Calculated properties

When Al₇GaAs₈ (P3m1) is calculated with GGA-PBEsol, the E_form is -0.42 eV per atom.
We ran r²SCAN+SOC on CuTiZr₄ (P4/mmm) and found that its E_form is -0.01 eV per atom.
We ran DFT-LDA on SnSTe (P3m1) and found that its E_form is -0.23 eV per atom.
We ran HSE06 hybrid DFT on CdPb₃S₂Se₂ (R3m) and found that its E_form is -0.58 eV per atom.
We ran DFT-LDA on Be₃Hg₄Se₂Te₅ (R3m) (remark: doubtful: it includes the strain energy of another functional's geometry) and found that its E_form is -0.16 eV per atom.
We ran DFT-LDA on Sc₃B₄ (Immm) (remark: doubtful: it includes the strain energy of another functional's geometry) and found that its E_form is -0.71 eV per atom.
When GaGeAs (R3̄m) is calculated with PBEsol+D3(BJ) (remark: doubtful: it includes the strain energy of another functional's geometry), the E_form is -0.10 eV per atom.
We ran MACE-MPA-0 (machine-learned potential) on InFeMn₂ (P4/mmm) (remark: doubtful: it relaxed to a cell whose proportions differ from the given one's by over 8%) and found that its E_form is 0.20 eV per atom.
When Zn2Ge (Fm-3m) is calculated with r²SCAN+D3(BJ), the E_form is 0.09 eV per atom.
We ran r²SCAN+D3(BJ)-ATM on CaSr₃SO₃ (Amm2) and found that its E_form is -2.82 eV per atom.
We ran GGA-PBEsol on Zn₂TaTi (P4/mmm) and found that its E_form is -0.12 eV per atom.
We ran HSE06 hybrid DFT on Hg4S3Te (Amm2) and found that its E_form is -0.22 eV per atom.
When chalcopyrite magnesium silicon nitride is calculated with PET-OMat-S+D3(BJ) (machine-learned potential), the E_form is -1.33 eV per atom.
When NiPS (P3m1) is calculated with MS2 (remark: doubtful: it includes the strain energy of another functional's geometry), the E_form is -0.13 eV per atom.
When AuNi₄Hf (F4̄3m) is calculated with r2SCAN meta-GGA, the E_form is -0.43 eV per atom.
When CdCo₂Ge₂ (P3̄m1) is calculated with SevenNet-l3i5 (machine-learned potential), the E_form is -0.05 eV per atom.